Calculations on Ge2Sb2SnTe6 (R3m) with HSE06 yield an average DOS within approximately ±0.4 eV of the Fermi level of 0.166 states/eV per atom.
Calculations on STeW (F-43m) with SCAN yield an average DOS within approximately ±0.4 eV of the Fermi level of 0.638 states/eV per atom.
In experiments on unstrained PtMn (tetragonal, P4/mmm), the ordered moment is 4.3 μB (for Mn, 290 K). With SCAN, we obtain for PtMn (P4/mmm) (+2.25% biaxial strain in the (110) plane, other dimensions held) an average DOS within approximately ±0.4 eV of the Fermi level of 0.350 states/eV per atom and a highest spin moment of any atom of 4.093 Bohr magnetons.
Calculations on ordered TiTa0.5Nb0.5Cu4 (C2/m) (-1% equibiaxial strain in (010)) with LDA yield an average DOS within approximately ±0.4 eV of the Fermi level of 0.456 states/eV per atom.
With r2SCAN+D3(BJ), we obtain for Br2ClZr (Ama2) an average DOS within approximately ±0.4 eV of the Fermi level of 0.540 states/eV per atom and a Γ-point frequency of the computational cell's topmost phonon branch of 306.9 cm^-1.
Calculations on TaIrNiAl (R3m) with N12 yield an average DOS within approximately ±0.4 eV of the Fermi level of 0.770 states/eV per atom.
Calculations on AlCZr2 (R3m) with TASK yield an average DOS within approximately ±0.4 eV of the Fermi level of 0.338 states/eV per atom.
With r2SCAN+rVV10, we obtain for D022 niobium trialuminide an average DOS within approximately ±0.4 eV of the Fermi level of 0.160 states/eV per atom.
Calculations on In4N3Sb (Pmm2) with r2SCAN yield an average DOS within approximately ±0.4 eV of the Fermi level of 0.163 states/eV per atom.
With HSE06, we obtain for Nb4NiRu (P2/m) an average DOS within approximately ±0.4 eV of the Fermi level of 0.721 states/eV per atom.
With r2SCAN, we obtain for Cd2InSrZn (C2) an average DOS within approximately ±0.4 eV of the Fermi level of 0.444 states/eV per atom and a Γ-point frequency of the computational cell's topmost phonon branch of 183.4 cm^-1.
Calculations on Co4Mn (I4/m) with HISS (remark: doubtful: it relaxed to a cell whose proportions differ from the given one's by over 8%) yield an average DOS within approximately ±0.4 eV of the Fermi level of 0.265 states/eV per atom, a spin polarization around the Fermi energy of -20.25 % and a highest spin moment of any atom of 4.121 Bohr magnetons.
With HSE06, we obtain for ScSiTi (P4/nmm) an average DOS within approximately ±0.4 eV of the Fermi level of 0.580 states/eV per atom.
Calculations on ordered TiTe2.5Se0.5 (Pm) with r2SCAN+D3(BJ) yield an average DOS within approximately ±0.4 eV of the Fermi level of 0.306 states/eV per atom, a Γ-point frequency of the computational cell's topmost phonon branch of 278.6 cm^-1 and a ΔH_mix relative to TiSe3 (P21/m) and TiTe3 (P21/m) of 2.929 meV atom⁻¹.
Calculations on Al6Ga2GdLa (Amm2) with HSE06 yield an average DOS within approximately ±0.4 eV of the Fermi level of 0.404 states/eV per atom, a spin polarization around the Fermi energy of 0.57 %, an arithmetic mean of the Voigt and Reuss shear moduli of 25.21 GPa, an aggregate Young's modulus Y (VRH) of 68.16 GPa, a Γ-point frequency of the computational cell's topmost phonon branch of 371.7 cm^-1 and a highest spin moment of any atom of 7.209 Bohr magnetons.
Calculations on In3NP2Sc6 (C2/m) with r2SCAN yield an average DOS within approximately ±0.4 eV of the Fermi level of 0.461 states/eV per atom, a Γ-point frequency of the computational cell's topmost phonon branch of 403.4 cm^-1 and a ΔH_mix relative to Sc2InN (R-3m) and Sc2InP (R-3m) of 40.67 meV atom⁻¹.